At the r²SCAN-D4//ωB97X-D3(BJ) level, the gas-phase dissociative electron attachment e⁻ + Bi(NMe2) → Bi + NMe2⁻ (remark: not checked against measurements; a ground state's spin is unsure) shows a thermochemical threshold energy at 0 K of 1.04 eV.
At the r²SCAN-D4//ωB97X-D3(BJ) level, the electron-attachment-induced cleavage of vapor-phase SeOCl into neutral SeCl and the atomic oxygen anion (remark: not checked against measurements) shows a thermochemical threshold energy at 0 K of 2.72 eV.
According to ωB97M-V//ωB97X-D3(BJ), the gas-phase dissociative ionization e⁻ + MoO2(OEt) → MoO2 + OEt⁺ (rearranged) + 2 e⁻ (remark: not checked against measurements) has a thermochemical threshold energy at 0 K of 10.67 eV.
According to B2GP-PLYP-D3(BJ)//ωB97X-D3(BJ), the gas-phase dissociative ionization e⁻ + AlMe3(AsH3) → AlMe3⁺ + AsH3 + 2 e⁻ (remark: not checked against measurements) has a thermochemical threshold energy at 0 K of 9.22 eV.
According to B2GP-PLYP-D3(BJ)//ωB97X-D3(BJ), the gas-phase dissociative ionization e⁻ + InH2(OSiMe3) → InH(OSiMe3)⁺ + H + 2 e⁻ (remark: not checked against measurements) has a thermochemical threshold energy at 0 K of 9.57 eV.
At the r²SCAN-D4//ωB97X-D3(BJ) level, the gas-phase dissociative electron attachment e⁻ + TiO → Ti + O⁻ (remark: not checked against measurements; a ground state's spin is unsure) shows a thermochemical threshold energy at 0 K of 6.17 eV.
According to B2GP-PLYP-D3(BJ)//ωB97X-D3(BJ), the gas-phase dissociative ionization e⁻ + Si(OH)2(OMe) → Si(OH)2 + OCH3⁺ (rearranged) + 2 e⁻ (remark: not checked against measurements) has a thermochemical threshold energy at 0 K of 10.06 eV.
At the ωB97M-V//ωB97X-D3(BJ) level, the H⁻ + CH$_3$OCF$_2$⁺ ion-pair channel of gas-phase CHF$_2$OCH$_3$ under electron impact (parent molecule: difluoromethyl methyl ether) (remark: not checked against measurements) shows a thermochemical threshold energy at 0 K of 10.75 eV.
According to PBE0-D3(BJ)//ωB97X-D3(BJ), the reaction YCl$_2$(SH)(g) + e⁻ → YCl$_2$(g) + SH⁻(g) (remark: not checked against measurements) has a thermochemical threshold energy at 0 K of 1.79 eV.
At the B2GP-PLYP-D3(BJ)//ωB97X-D3(BJ) level, the dissociative attachment of a free electron to RuCl4 (gas phase, products RuCl3⁻ and Cl) (remark: not checked against measurements; a ground state's spin is unsure) shows a thermochemical threshold energy at 0 K of -1.04 eV.
According to CCSD(T)//ωB97X-D3(BJ), dissociative electron capture by TeBr to give Te + Br⁻ in the gas phase (remark: not checked against measurements) has a thermochemical threshold energy at 0 K of -1.14 eV.
According to CCSD(T)//ωB97X-D3(BJ), the gas-phase dissociative electron attachment e⁻ + TeO2F → TeOF + O⁻ (remark: not checked against measurements) has a thermochemical threshold energy at 0 K of 1.12 eV.
According to ωB97M-V//ωB97X-D3(BJ), the gas-phase dissociative ionization e⁻ + LaCl3(NHMe2) → LaCl2(NHMe2)⁺ + Cl + 2 e⁻ (remark: not checked against measurements) has a thermochemical threshold energy at 0 K of 10.67 eV.
At the r²SCAN-D4//ωB97X-D3(BJ) level, the Sn(CF$_3$)⁺ + H + 2e⁻ channel in electron ionization of gaseous SnH(CF$_3$) (remark: not checked against measurements) shows a thermochemical threshold energy at 0 K of 10.33 eV.
At the CCSD(T)//ωB97X-D3(BJ) level, the gas-phase ion-pair formation e⁻ + SeOCl2 → SeCl2⁺ + O⁻ + e⁻ (remark: not checked against measurements) shows a thermochemical threshold energy at 0 K of 11.58 eV.
According to r²SCAN-D4//ωB97X-D3(BJ), the electron-attachment-induced cleavage of vapor-phase CF$_2$Br into neutral CF$_2$ and the atomic bromine anion (remark: not checked against measurements) has a thermochemical threshold energy at 0 K of -1.50 eV.
At the PBE0-D3(BJ)//ωB97X-D3(BJ) level, the MoO$_2$Cl(AsH$_3$)⁺ + Cl + 2e⁻ channel in electron ionization of gaseous MoO$_2$Cl$_2$(AsH$_3$) (remark: not checked against measurements) shows a thermochemical threshold energy at 0 K of 10.93 eV.
According to r²SCAN-D4//ωB97X-D3(BJ), the gas-phase dissociative ionization e⁻ + C2H5Br → C2H5 + Br⁺ + 2 e⁻ (parent molecule: bromoethane) has a thermochemical threshold energy at 0 K of 14.63 eV.
According to r²SCAN-D4//ωB97X-D3(BJ), the gas-phase dissociative electron attachment e⁻ + TaF5(SMe2) → TaF5⁻ + Me2S (remark: not checked against measurements) has a thermochemical threshold energy at 0 K of -0.04 eV.
At the r²SCAN-D4//ωB97X-D3(BJ) level, the gas-phase ion-pair formation e⁻ + HMe-amd → CH3NC(CH3)NH⁺ (rearranged) + CH3⁻ + e⁻ (parent molecule: N,N'-dimethylacetamidine) (remark: not checked against measurements) shows a thermochemical threshold energy at 0 K of 9.59 eV.
According to r²SCAN-D4//ωB97X-D3(BJ), the gas-phase dissociative ionization e⁻ + MoO2EtCl → MoO2Et + Cl⁺ + 2 e⁻ (remark: not checked against measurements) has a thermochemical threshold energy at 0 K of 17.43 eV.
At the ωB97M-V//ωB97X-D3(BJ) level, the gas-phase dissociative ionization e⁻ + SiH2(NEtMe) → SiH2 + NEtMe⁺ (rearranged) + 2 e⁻ (remark: not checked against measurements) shows a thermochemical threshold energy at 0 K of 8.01 eV.
At the B2GP-PLYP-D3(BJ)//ωB97X-D3(BJ) level, the gas-phase dissociative electron attachment e⁻ + IrCp2 → IrCp⁻ + Cp (remark: not checked against measurements) shows a thermochemical threshold energy at 0 K of 3.75 eV.
According to B2GP-PLYP-D3(BJ)//ωB97X-D3(BJ), the gas-phase DI process e⁻ + Ir(CO)(N$_2$) → 2e⁻ + Ir(N$_2$)⁺ + CO (remark: not checked against measurements) has a thermochemical threshold energy at 0 K of 11.39 eV.